Simulation summary

Task: estimate the r2SCAN+SOC result for Zr4Cu2Au2AlGa3 (Cmm2).
Answer: E_mix (ref. Zr4Au4AlGa3 and Zr4Cu4AlGa3, both P-43m) 13.20 meV atom⁻¹

Q: What does r2SCAN+SOC give for Zr4CuAu3AlGa3 (R3m)?
A: The E_mix (ref. Zr4Au4AlGa3 and Zr4Cu4AlGa3, both P-43m) is 9.705 meV atom⁻¹.